Computed values

[VASP (PBEsol with hybrid band edges)] 4H-SiC:Al ([Al] = 10^20.25 cm⁻³, growth temperature 2200 °C, anion share 1): decimal logarithm of the hole number density per cubic centimetre = 17.90, acceptor transition level relative to the VBM = 0.354 eV, base-10 logarithm of the compensating charge per cubic centimeter = 17.99, supersaturation Δμ = -0.0853 eV